When ZnAl5Sr4 (#38) is calculated with r2SCAN meta-GGA, the D(E) averaged from about 0.2 eV below to about 0.2 eV above EF is 0.659 states/eV per atom.